Cu2Sb-type MnAlGe by r²SCAN → net magnetic moment μ 0.8 μB per atom; vs lab value: saturation moment per atom 0.567 μB (Cu2Sb type, spontaneous moment)
Ga2 Ir3 La1(11-21) surface (P6/mmm, No. 191) by r²SCAN → surface formation energy 1.6 J m⁻²
gallium-doped silicon grown at 1000 °C with a dopant concentration of 10^19.47 cm⁻³ by r²SCAN → log₁₀ of the free-hole density n<sub>h</sub> in cm⁻³ 19.47, chemical-potential supersaturation -0.336 eV
GaP:Be (N_Be = 10^19 cm⁻³, T<sub>growth</sub> = 1000 °C, anion share = 0.58) by HSE (33% exact exchange) with charged-cell correction → acceptor binding energy 0.0392 eV